Simulation summary

zinc-blende GaAs [F-43m], (v_{As} + Mg_{Ga}) complex, charge +1, spin 1/2, about C3v symmetry, nucleus: As with 4 Ga at 2.45 to 2.46 Å, 6.03 Å from the atom with the most spin, mean of 6 alike by hybrid DFT (HSE06) (remark: this charge is never the stable one; not fully relaxed) -> ⁷⁵As nuclear quadrupole coupling constant 10.9 MHz, η 0.39, net spin within the atom's Voronoi cell 0.004 electrons, Ns↑ − Ns↓ in the atom's PAW sphere 0.001 electrons, local p-channel spin population (PAW-sphere projection) 0.001 electrons